InSn5 (Cmmm), (010) surface, 14.4 Å film by HSE06 => electron work function 4.20 eV
sulfur trioxide (P21/c, #14), Cu_S center, substitution level 1/8 by LDA+U => net spin magnetic moment per cell 3 Bohr magnetons, largest on-site spin moment 1.133 Bohr magnetons
ScTiIr (Pnma), (010) surface, 8.6 Å film by HSE12s => calculated band gap Eg 0.00 eV
AgCuF6 (R-3, #148), (10-10) surface plane, t_film = 6.1 Å by PBEsol => magnetization M 0.11 μ_B/atom
NbSi (P213, #198), (001) surface plane, t_film = 10.0 Å by PBEsol => specific surface energy 2.15 J/m^2
Ba2AgZn3Sn4 (P-4m2, #115), neutral V_Sn center (site 2 of 3), 30-atom simulation cell, with respect to the elemental phases by HSE06 (remark: doubtful: it includes the strain energy of another functional's geometry) => formation enthalpy 0.65 eV
SrCaSiGeN2 (Pm, #6) by HSEsol => calculated band gap Eg 0.00 eV
V2MoAl (P42/mmc, #131) by PBEsol => compression modulus 195 GPa
RhAuGa3 (C2/m), (110) surface, 13.1 Å film by HSE06 => calculated band gap Eg 0.00 eV
Zr5Cu2Al (I4/mmm), (100) surface, 10.7 Å film by HSEsol (remark: doubtful: it includes the strain energy of another functional's geometry) => specific surface energy 1.83 J/m^2
Ba2MnO4 (I4/mmm, #139), (100) surface plane, t_film = 9.8 Å by PBEsol (remark: not the ground state) => density of electronic states g(E) within roughly 0.2 eV on either side of the Fermi level 0.313 states/eV per atom, spin polarization near the Fermi level 99.69 %, largest on-site spin moment 2.692 Bohr magnetons
HfSnO4 (I-4m2, #119), In_Hf center, substitution level 1/5 by GAM => net spin magnetic moment per cell 1 Bohr magnetons, largest on-site spin moment 0.142 Bohr magnetons